{"compound": "tetragonal In2CuAgAu2", "space_group": "P-4m2, #115", "system": "neutral Au_{Ag} center, periodic cell with 24 atoms", "method": "r2SCAN", "density of states within about 0.4 eV of the Fermi level [states/eV per atom]": 0.361}
{"compound": "tetragonal BiCuCa", "space_group": "P4/nmm, #129", "method": "r2SCAN", "density of states within about 0.4 eV of the Fermi level [states/eV per atom]": 0.119}
{"compound": "trigonal Pd2ScMg2(10-11) surface", "space_group": "P-3m1, #164", "system": "12.7 Å thick film", "method": "PBEsol", "density of states within about 0.2 eV of the Fermi level [states/eV per atom]": 0.581}
{"compound": "triclinic Al2HgSeTe3", "space_group": "P1, #1", "method": "HSE06", "lattice constant a [Å]": 6.121, "lattice constant b [Å]": 6.152, "lattice constant c [Å]": 7.196}
{"compound": "monoclinic Al3Ga2InSb6", "space_group": "Cm, #8", "system": "Ge_{Ga} center (site 2 of 2), sublattice concentration 1/6", "method": "mBEEF", "remark": "doubtful: it includes the strain energy of another functional's geometry", "substitution energy [eV]": 1.01}
{"compound": "Ga5Al2PAs6", "space_group": "I-4m2", "system": "Sn substituting for As (site 2 of 3), 1 in 12", "method": "SOGGA", "remark": "doubtful: it includes the strain energy of another functional's geometry", "substitution energy [eV]": 1.39}
{"compound": "tetragonal Al3TiN4", "space_group": "I4/mmm, #139", "method": "PBEsol", "density of states within about 0.4 eV of the Fermi level [states/eV per atom]": 0.267}
{"compound": "YMoN3", "space_group": "Ama2", "system": "(100) surface, 11.2 Å film", "method": "HSE06", "calculated smallest direct gap [eV]": 2.670}
{"compound": "rhombohedral As3Se2", "space_group": "R-3m, #166", "system": "P_{As} center (3-fold site), sublattice concentration 1/21", "method": "LDA", "remark": "doubtful: it includes the strain energy of another functional's geometry", "substitution energy [eV]": 0.20}
{"compound": "rhombohedral PtSSe", "space_group": "R-3m, #166", "system": "free-standing 2D crystal, 4-layer-thick film", "method": "rVV10", "electron affinity [eV]": 5.46}
{"compound": "tetragonal CuAu8", "space_group": "I4/mmm, #139", "method": "EAM (force field)", "volume [Å³ per atom]": 16.1}
{"compound": "monoclinic TlThTe2Br(100) surface", "space_group": "P2_1/m, #11", "system": "9.1 Å thick film", "method": "PBEsol", "electron affinity [eV]": 4.50}
{"compound": "hexagonal SnCuCa(10-10) surface", "space_group": "P-62m, #189", "system": "6.4 Å thick film", "method": "optB88-vdW", "work function [eV]": 2.33}
{"compound": "Sc2VO5", "space_group": "I-4", "method": "HSE06", "remark": "doubtful", "calculated widest gap near the Fermi level [eV]": 1.890}
{"compound": "tetragonal CdK2Cl2Br2", "space_group": "I4/mmm, #139", "method": "HSEsol", "calculated band gap [eV]": 3.93}
{"compound": "cubic Al4AgNi7Ti4", "space_group": "P-43m, #215", "method": "r²SCAN+rVV10", "remark": "doubtful", "energy of mixing from TiAg2Al and TiNi2Al in the Fm-3m structure [meV/atom]": 32.84}
{"compound": "tetragonal Al2Nb2Ti", "space_group": "P4/mbm, #127", "system": "Mo_{Ti} center, sublattice concentration 1/6", "method": "HSE06", "density of states within about 0.4 eV of the Fermi level [states/eV per atom]": 0.487}
{"compound": "trigonal Cd6SeTe5", "space_group": "P3m1, #156", "system": "neutral Va_{Cd} center (site 4 of 6), periodic cell with 36 atoms", "method": "DSH", "remark": "doubtful", "net spin moment of the cell [μB]": 0.500, "largest spin moment on one atom [μB]": 0.128}
{"compound": "orthorhombic Al4PtCoRu2", "space_group": "Cmmm, #65", "system": "neutral Al_{Ru} center, periodic cell with 32 atoms", "method": "BEEF-vdW", "density of states within about 0.4 eV of the Fermi level [states/eV per atom]": 0.331, "spin polarisation near the Fermi level [%]": 3.40, "net spin moment of the cell [μB]": 1.97, "largest spin moment on one atom [μB]": 0.661}
{"compound": "cubic Cu2AuTi", "space_group": "Fm-3m, #225", "method": "PET-OMat-S (machine-learned potential)", "shear modulus (Hill average) [GPa]": 37.13, "Young's modulus (Hill average) [GPa]": 102.9, "highest zone-centre vibration of the computed cell [cm⁻¹]": 232.8, "Poisson's ratio (Hill average)": 0.385}
{"compound": "tetragonal Y2Ge3N4O3", "space_group": "P-42_1m, #113", "method": "PBEsol", "calculated smallest direct gap [eV]": 2.630}
{"compound": "thortveitite-type cadmium pyrovanadate", "method": "PBEsol", "mean distance from Cd to its 6 nearest neighbours [Å]": 2.296}
{"compound": "tetragonal NiCs2Cl5(100) surface", "space_group": "I4mm, #107", "system": "18.0 Å thick film", "method": "PBEsol", "largest spin moment on one atom [μB]": 0.653}
{"compound": "monoclinic PtSn2S4Se2", "space_group": "Cm, #8", "method": "HSE06+D3", "volume [Å³ per atom]": 23.0}
{"compound": "monoclinic Sn2Ni2Sr2N(010) surface", "space_group": "C2/m, #12", "system": "10.4 Å thick film", "method": "vdW-DF3-opt1", "density of states within about 0.2 eV of the Fermi level [states/eV per atom]": 0.515}
{"compound": "Hf4Ti3N7", "space_group": "R3m", "method": "r2SCAN", "formation energy [eV per atom]": -1.88}
{"compound": "Ti2ZnGe3", "space_group": "Amm2", "system": "(110) surface, 7.7 Å film", "method": "HSE06", "density of states within about 0.2 eV of the Fermi level [states/eV per atom]": 0.317}
{"compound": "monoclinic Zn3HgMg2S6", "space_group": "Cm, #8", "method": "HSE06", "calculated widest gap near the Fermi level [eV]": 2.793, "calculated gap between filled and empty levels [eV]": 2.793}
{"compound": "VTc", "space_group": "Pm-3m", "method": "HSE06", "density of states within about 0.2 eV of the Fermi level [states/eV per atom]": 0.241, "mean Fermi velocity [10⁵ m/s]": 7.145}
{"compound": "orthorhombic lanthanum indate", "space_group": "Pnma, #62", "method": "DD-RSH-CAM", "calculated widest gap near the Fermi level [eV]": 5.423, "calculated gap between filled and empty levels [eV]": 5.423}
{"compound": "hexagonal zirconium disulfide (ZrS2)", "space_group": "P6_3mc, #186", "method": "HSE06+D3(BJ)", "calculated widest gap near the Fermi level [eV]": 1.480, "calculated gap between filled and empty levels [eV]": 1.480, "measured": "ZrS2 (P-3m1): band gap = 1.68 eV (n-type)"}
{"compound": "trigonal WMnBaO6", "space_group": "P312, #149", "system": "neutral Va_{O} center, periodic cell with 27 atoms", "method": "r2SCAN", "net spin moment of the cell [μB]": 11, "largest spin moment on one atom [μB]": 3.350}